Calculated properties

diffusion of the interstitial O along the Σ7 (321)[-111] symmetric tilt grain boundary in CsCl-type NiAl by DFT (PBEsol) (remark: not checked against measurements; some host atoms leave their sites in the lowest form) -> segregation energy relative to the same defect in bulk NiAl (negative = favourable) -1.33 eV